{"compound": "HfZrTi2O8", "space_group": "C222", "method": "DFT (PBE)", "remark": "doubtful: the cell and its end members may not have kept one structure", "formation energy referenced to the I-4m2 phases of HfTiO4 and ZrTiO4 [meV/atom]": 0.598}